Calculated properties

| Crystal | Symmetry | System | Method | Result |
|---|---|---|---|---|
| Rb2 Se4 Sn2 Sr1 | C2/m | (010) surface plane, 8.4 Å thick film | HISS | computed Eg^dir 2.064 eV |
| BSe (boron monoselenide) | - | Ga-on-B substitution in a sheet, on 1 of 32 sublattice sites | DFT-HSE06 | electron affinity 2.5 eV |